{"formula": "H3PO4 attack in water that cleaves the Si–N bond at the Si(OH)-NH corner of a Si4(NH)6 cage (a model of silicon nitride with the other corners H-capped)", "case": "3 additional explicit H₂O, etchant at 1 mol L⁻¹, associative reaction path", "xc": "ωB97M-V/SMD//B3LYP-D4", "remark": "this method missed its lab check", "electronic energy change from the separate reactants to the fourth intermediate (adduct) [kJ/mol]": -104.3, "ΔE(TS3, Si–N cleavage) relative to isolated reactants [kJ/mol]": -101.2}